Computed values

With SOGGA11, we obtain for Hf2TiCrN4 [Imma, No. 74] (Imma chemical order, 62% hetero-pairs) (remark: doubtful: it includes the strain energy of another functional's geometry) a relative energy E_rel (reference: Cmmm ordering) of -5.572 meV per atom.
With MACE-MPA-0 (machine-learned potential), we obtain for Mn2IrO4 [P2/m, No. 10] a relative energy E_rel (reference: Cmmm ordering) of 157.3 meV per atom.